DFT results

| Compound | Symmetry | System | Functional | Result |
|---|---|---|---|---|
| rhombohedral Cd1 Ga1 S1 Sb1 | R3m, No. 160 | lithium at the cadmium position (LiCd), in the growth that favours it most | r2SCAN+rVV10 with HSE06 band edges | defect formation energy of the 0 charge state for E_F at the valence band edge 0.74 eV; defect formation energy of the -1 charge state for E_F at the valence band edge 0.77 eV |
| trigonal Ge1 In1 S3 | P3̄1m, No. 162 | fluorine at the sulfur position (FS) | r2SCAN+rVV10 with HSE06 band edges | (+/0) defect level above the top of the valence band 1.01 eV; (+/0) defect level below the bottom of the conduction band 0.90 eV; (0/-) defect level above the top of the valence band 1.01 eV; (0/-) defect level below the bottom of the conduction band 0.90 eV |
| cubic Sr2Si | Fm-3m | (110) surface, ending in Sr2Si over Sr2Si, from the bulk band edges | r2SCAN | ionisation energy 3.17 eV |
| monoclinic Ni1 Pd1 Si2 | P2₁/m, No. 11 | (011)-oriented surface, outermost layer 2 Si, subsurface NiPd | r2SCAN | electron work function 4.76 eV |